We ran optB88-vdW on rev-vdW-DF2 geometries on an ordered monolayer of the sulfonic acid C6H6O3S (R-SO3H → RSO3* + H*, R = phenyl, H* on a surface anion) on bare monoclinic ZrO2(001) (remark: not checked against measurements; the surface may rebuild to a lower form; a small difference, which magnifies errors; at one density or more, includes a rearrangement of the surface) and found that its reaction energy per added molecule (on going from 2.48 to 3.73 per nm², negative if favourable) is -2.7 eV.
When the second intermediate in the aqueous cleavage of the Si-N bond of Si(NH2)2(OH)-NHSiH3 (a cluster model of silicon nitride) by H3PO4 (1 further explicit water, etchant at 1 mol/L, associative path; at this point: adduct) is calculated with ωB97M-V/SMD//B3LYP-D4, the Si-N Wiberg bond order (bond to the leaving group) is 0.78, the intrinsic atomic orbital charge on the central Si is 1.76 e and the intrinsic atomic orbital charge on the leaving N is -1.18 e.
We ran DFT-LDA on a bilayer of GaSe-type Ga2SSe (S-Ga-Ga-Se from the bottom) in AbbA BccB stacking (sites lettered from the bottom, anions in capitals) (remark: not checked against measurements) and found that its interlayer spacing between the facing atomic planes is 3.042 Å, its electrostatic potential step (vacuum above minus below) is 384.8 mV, its interlayer shear mode of rigid layers is 15.9 cm-1 and its interlayer breathing mode of rigid layers is 27.1 cm-1.
We ran r2SCAN+rVV10 on a Si dangling bond back-bonded to three O atoms near the Si(001)/SiO2 interface, model 3 (3.6 Å into the amorphous SiO2 from interface 2, total charge 0, reaction: Si-H + NH3 → Si-NH2 + H2) (remark: one path at one site in one model; the reactants have a lower arrangement; not checked against measurements) and found that its energy of the initial state relative to the neutral passivated site alone and NH3 in the gas is -0.23 eV.
When the gas-phase ligand exchange SiH2ICH2CH3 + Zn(C2H5)2 → SiH2(CH2CH3)2 + Zn(C2H5)I is calculated with transition-state theory with Eckart tunneling on ωB97M-V//ωB97X-D3(BJ) (remark: not checked against measurements), the log10 of the rate constant in cm³ molecule⁻¹ s⁻¹ (100 °C, high-pressure limit) is -28.0, the log10 of the rate constant in cm³ molecule⁻¹ s⁻¹ (200 °C, high-pressure limit) is -25.5, the log10 of the rate constant in cm³ molecule⁻¹ s⁻¹ (300 °C, high-pressure limit) is -23.9 and the log10 of the rate constant in cm³ molecule⁻¹ s⁻¹ (400 °C, high-pressure limit) is -22.7.
When one Si atom on free-standing monolayer 1H-WSe2 with two Se vacancies, one in each face and as close as they can be (at the transition state for passing through) is calculated with r2SCAN+rVV10 (remark: bonds of the sheet break open), the distance from the sheet's mid-plane is 0.00 Å, the Bader charge of Si is 0.55 e, the magnetic moment in the PAW sphere of Si is 0.00 μB, the shortest distance from the guest Si to the sheet's W is 2.33 Å, the largest displacement of an atom of the sheet is 0.71 Å and the deformation energy of the sheet is 4.70 eV.
When substitutional cobalt on the yttrium site in cubic O3Y2 (on the Y site with 6 O neighbours at a mean 2.28 Å, net spin 3 μB at charge +1 and 4 μB at charge 0, in a metastable form at charge +1) is calculated with HISS + one-dimensional multiphonon theory with HSE06 coupling (remark: the same atoms are lower as another defect; the host also self-traps holes; near or past the s-wave limit, so it only shows fast capture; such values missed their lab check badly, and real capture can be far faster), the direct multiphonon capture cross-section at 300 K (hole capture at charge 0) is 2e-14 cm².
We ran r2SCAN meta-GGA on CoFe (Pm-3m) (in tension along [111], other stresses relaxed) (remark: the same calculation in PBEsol missed its lab check; in PBEsol an instability sets in before the peak) and found that its ideal tensile strength (first peak of the true stress) is 31.7 GPa.
We ran LAK on r2SCAN geometries on an O atom (bonded to 3 Ga; 2.88 Å from the defect) at an O vacancy (charge +2; the missing O was bonded to 1 In and 2 Ga; nearest metals Ga at 2.6 Å, In at 2.6 Å, Ga at 2.8 Å, Ga at 3.0 Å and Ga at 3.2 Å) in amorphous phase of In-Ga-Zn-O with 1:4:1 cation stoichiometry (remark: such values missed their lab check; a learned potential made the glass) and found that its quadrupole coupling C_Q of ¹⁷O is 4.52 MHz.
We ran HISS on V_O close to the interface of SiO2 with unstrained Si0.75Ge0.25(001) (3.1 Å into the amorphous SiO2 from interface 1, at a site bonded to 2 Si, Fermi level at the VBM of Si0.75Ge0.25, against O2 molecules) (remark: one site in one model; not checked against measurements) and found that its formation energy (charge +1) is 8.36 eV and its formation energy (charge 0) is 6.03 eV.
We ran r2SCAN+rVV10 on ZrO2 (orthorhombic, Pca21, polar) with 1.56% of the anions replaced by Se (stress-free, Zr32O63Se cell, uniform polarization reversal with the polar and spacer layers swapping roles) and found that its volume per cation site (at the transition state) is 34.73 Å³ and its calculated band gap (at the transition state) is 3.56 eV.
When gaseous WF5(NiPr2) (name: (diisopropylamido)pentafluorotungsten) is calculated with PBE0-D3(BJ)//ωB97X-D3(BJ) (remark: not checked against measurements; the ion is at best metastable), the adiabatic ionization energy is 8.76 eV.
We ran RPBE on rescaled r2SCAN geometries on He migration by the interstitial mechanism in MoN (Pnma) (remark: not checked against measurements) and found that its migration barrier for diffusion along [010] (without zero-point energy) is 0.91 eV and its migration barrier for diffusion along [010] (with zero-point energy from r2SCAN) is 0.88 eV.
When a complex of substitutional lutetium on the hafnium site and an oxygen-site vacancy in m-HfO2 (charge 0, spin 1/2, on the O site with 3 Hf at a mean 2.08 Å, about C1 symmetry, nucleus: O with 3 Hf at 2.05 to 2.11 Å, 2.11 Å from the atom with the most spin) is calculated with PBEsol on HSE06 geometries (remark: the sign means little, as η is near 1), the quadrupole coupling eQVzz/h of ¹⁷O is 1.08 MHz.
We ran GGA-PBEsol on an individual Al atom on the (110) surface of Rh (remark: the same calculation in r2SCAN+rVV10 missed its lab check on barriers) and found that its hopping diffusion barrier in the easiest direction is 0.288 eV, its hopping diffusion barrier in the second easiest direction is 1.494 eV and its barrier for exchange with a surface atom is 0.714 eV.
When the amorphous phase of In-Ga-Zn-O with 2:1:2 cation stoichiometry (defect-free) is calculated with HSE06 ΔSCF on r2SCAN geometries (remark: such values missed their lab check; a learned potential made the glass), the change in the mean binding-energy difference O 1s less Ga 2p (relative to crystalline β-Ga2O3, mean over 7 quenched samples) is -0.35 eV, the change in the mean binding-energy difference O 1s less Ga 2p (relative to crystalline β-Ga2O3, lowest of 7 quenched samples) is -0.43 eV, the change in the mean binding-energy difference O 1s less Ga 2p (relative to crystalline β-Ga2O3, highest of 7 quenched samples) is -0.27 eV, the scatter (1σ) of the change in the mean binding-energy difference O 1s less Ga 2p (over 7 quenched samples) is 0.05 eV, the change in the mean binding-energy difference O 1s less In 3d (relative to crystalline In2O3, mean over 7 quenched samples) is 0.03 eV and the change in the mean binding-energy difference O 1s less In 3d (relative to crystalline In2O3, lowest of 7 quenched samples) is -0.05 eV.